WPt3 (C2/m), (10-1) surface; r2SCAN; surface energy: 2.5 J/m²
MgO (10-10) surface (P6<sub>3</sub>/mmc); r2SCAN; surface energy: 1.5 J/m² [experiment: MgO (Fm-3m): mean surface energy = 1 J/m² (298 K)]
Zr3TaN2 (Cmcm), (110) surface; r2SCAN; surface energy: 2.4 J/m²
PtAl<sub>3</sub> (010) surface (Cmcm); r2SCAN; surface energy: 1.2 J/m²